DFT results

Σ5 (310)[001] symmetric tilt grain boundary in rutile TiO2 by HSE06 hybrid DFT (remark: not checked against measurements; may depend on the cell's size) => work of separation 0.56 J/m2
hcp Ru(0001) / 15.9 O atoms per nm² / fcc Rh(111) junction, layers bottom-up, max. strain 0.3%, close-packed directions parallel by DFT (PBEsol) (remark: the same calculation in r2SCAN missed its lab check; an idealized interface) => W_sep (weakest cleavage plane) 1.24 J/m2
Σ3 [1-10] (441)_1/(225)_2 asymmetric tilt boundary in a bcc Mo bicrystal by DFT (PBEsol) (remark: not checked against measurements) => work of separation 5.06 J/m2
Os₂Al₃-structured Ru₂Al₃(110) on both sides of 8 F atoms per square nanometre, written bottom/top, parallel close-packed rows by r2SCAN meta-GGA (remark: this method missed its lab check; an idealized interface; a lower structure may exist) => W_sep (weakest cleavage plane) 2.51 J/m2
Σ29 (520)[001] symmetric tilt grain boundary in fluorite CoSi2 by r2SCAN meta-GGA (remark: not checked against measurements; may include another fault beside the boundary; a lower structure may exist) => work of separation 3.12 J/m2
fcc Al Σ3 (55-4)/(-1-18) [1-10] asymmetric tilt grain boundary by r2SCAN meta-GGA (remark: not checked against measurements) => work of separation 1.59 J/m2
the (213) twin boundary in θ-CuAl2 by r2SCAN meta-GGA (remark: not checked against measurements; may depend on the cell's size) => work of separation 2.24 J/m2
Σ13 (0001) twist grain boundary in hcp Ru by RPBE (remark: not checked against measurements) => work of separation 3.78 J/m2